| compound | system | method | remark | result |
|---|---|---|---|---|
| a free-standing (001) film of 4 cation layers cut from polar orthorhombic (Pca21) Hf0.5Zr0.5O2 | polar axis c, Hf and Zr in alternate planes, with 2 H2O taken up on each face and 1 × (H⁺ taken off on the positive face and H⁺ added on the negative face) per 26 Å² cell | r²SCAN+rVV10 | not checked against measurements | mean bond length of O bound to 2 cations (at the polarization's positive face) 2.02 Å; mean Bader charge of O bound to 2 cations (at the polarization's positive face) -1.30 e; mean bond length of OH bound to 2 cations (at the polarization's positive face) 2.17 Å; mean Bader charge of OH bound to 2 cations (at the polarization's positive face) -0.68 e |
| unsupported (101) thin film of polar orthorhombic HfO2 (space group Pmn21) with a thickness of 8 metal-atom layers | planes indexed in a 3.4 Å × 5.1 Å × 3.8 Å cell, no surface passivation, +/− faces refer to the polarization as cleaved | r²SCAN+rVV10 | not checked against measurements; the film left that phase as it relaxed, and what it became depends on the search | mean bond length of O bound to 2 cations (at the polarization's negative face) 2.03 Å; mean Bader charge of O bound to 2 cations (at the polarization's negative face) -1.27 e; mean bond length of O bound to 3 cations (at the polarization's negative face) 2.05 Å; mean Bader charge of O bound to 3 cations (at the polarization's negative face) -1.31 e; mean bond length of O bound to 4 cations (at the polarization's negative face) 2.19 Å; mean Bader charge of O bound to 4 cations (at the polarization's negative face) -1.34 e |